rutile TiO$_{2}$ with 2 Al_Ti and 1 V_O per 8-f.u. cell, lowest-energy config. found, (001) film strained to match RuO$_{2}$, s.g. Cm, ideal rutile axes a ≤ b | PBEsol (remark: not checked against measurements; the film keeps a shear from its dopants' order; undoped rutile TiO2 comes out much too soft; includes local shifts around the defects) | polarization estimated from nominal ionic charges 12.4 μC cm⁻²
Cd-alloyed CaTiO$_{3}$ perovskite with 1 Cd on the Ca sublattice per 8 formula units, stress-relaxed, space-group Pm, pseudocubic cell edges a ≤ b ≤ c | LDA (remark: not checked against measurements; the perovskite cell's tilts and polarity may come from its cation order; the cell is polar, so this may be a frozen ferroelectric's response; includes local shifts around the defects) | polarization estimated from nominal ionic charges 7.5 μC cm⁻²
BaTiO$_{3}$ (perovskite, 8 f.u. cell, 1 Ca in place of Ba, 1 Zr in place of Ti), single SQS cell, stress σ = 0, SG R3m, pseudocubic setting with a ≤ b ≤ c | LDA (remark: not checked against measurements; the cell is polar, so this may be a frozen ferroelectric's response; includes local shifts around the defects) | polarization estimated from nominal ionic charges 21.9 μC cm⁻²
perovskite (BaTiO$_{3}$)_8 cell with Gd occupying 2 of the Ba positions and 1 more left vacant, zero-stress geometry in P4mm, lowest-energy atomic arrangement found, axes chosen so that a$_{pc}$ ≤ b$_{pc}$ ≤ c$_{pc}$ | LDA (remark: not checked against measurements; functionals give different forms of the perovskite cell; the cell is polar, so this may be a frozen ferroelectric's response; includes local shifts around the defects) | polarization estimated from nominal ionic charges 42.5 μC cm⁻²
rock-salt BaO with 2 Mg for Ba in 16 formula units, one quasi-random cell, stress-free, space group Cm, pseudocubic axes a ≤ b ≤ c | PBEsol (remark: not checked against measurements; the cell is polar, so this may be a frozen ferroelectric's response; includes local shifts around the defects) | polarization estimated from nominal ionic charges 22.5 μC cm⁻²
rutile TiO2 with 1 In for Ti and 1 Sb for Ti in 16 formula units, lowest arrangement found, stress-free, space group Cm, the ideal rutile cell's axes a ≤ b | PBEsol (remark: not checked against measurements; the rutile cell can't hold a distortion that may lower it; functionals disagree on whether it's polar; the cell is polar, so this may be a frozen ferroelectric's response; undoped rutile TiO2 comes out much too soft; includes local shifts around the defects) | polarization estimated from nominal ionic charges 11.9 μC cm⁻²